Simulation summary

With r2SCAN+rVV10, we obtain for Mn2PS6 (space group P-31m) a mean atoms-in-molecules (AIM) charge on Mn of 1.29 e, a mean atoms-in-molecules (AIM) charge on P of 1.06 e and a mean atoms-in-molecules (AIM) charge on S of -0.61 e.
With r2SCAN, we obtain for TaPd6Au5 intermetallic (space group Cmmm) a real relative permittivity (n² − k²) at 633 nm of -2.0 and an ε″(633 nm) of 32.
With r2SCAN, we obtain for PtCu5Zn6 intermetallic (space group Cmmm) a mean Bader atomic volume of platinum of 19.3 Å³, a mean Bader atomic volume of copper of 12.6 Å³ and a mean Bader atomic volume of zinc of 11.9 Å³.
Calculations on CsGdMnO3 (space group Cmcm) with r2SCAN+U yield an absolute value of eQV_zz/h at the gadolinium nucleus of 604 MHz, a max. NQR freq. (Gd) of 317 MHz, an electric field gradient Vzz at Mn of -12.1 ×10²¹ V/m², an electric field gradient asymmetry η at the manganese nucleus of 0.45, an absolute value of eQV_zz/h at the manganese nucleus of 96.2 MHz and a max. NQR freq. (Mn) of 27.8 MHz.